First-principles data

When the gas-phase reaction SnEt4 + H2O → SnEt3(OH) + C2H6 is calculated with r2SCAN-D4//PBE0-D3(BJ) (remark: not checked against measurements; the barrier from the reactants' complex may be much higher), the one-step enthalpic barrier at 298 K, measured from the isolated reactants is 113.6 kJ/mol.
When the gas-phase reaction Ca(Me-amd)2 + H2O → Ca(OH)(Me-amd) + HMe-amd (Me-amd: N,N'-dimethylacetamidinato) is calculated with r2SCAN-D4//PBE0-D3(BJ) (remark: not checked against measurements; the saddle lies below the separated products; the reactants first form a complex; the barrier from the reactants' complex may be much higher), the one-step enthalpic barrier at 298 K, measured from the isolated reactants is -75.7 kJ/mol.
When the gas-phase reaction AsH2(SH) → AsH + H2S is calculated with PBE0-D3(BJ) (remark: not checked against measurements; the products need a change of spin), the one-step activation enthalpy at 298 K is 194.8 kJ/mol and the one-step activation entropy at 298 K and 1 bar is 6 J/(mol K).
When the gas-phase reaction BMe2(NMe2) → BHMe2 + MeN=CH2 is calculated with ωB97M(2)//PBE0-D3(BJ) (remark: not checked against measurements), the one-step activation enthalpy at 298 K is 248.7 kJ/mol.